CSe2 (Cmce) by HSE06 (remark: doubtful: it includes the strain energy of another functional's geometry) → E − E(Pbcn) -3.61 meV per atom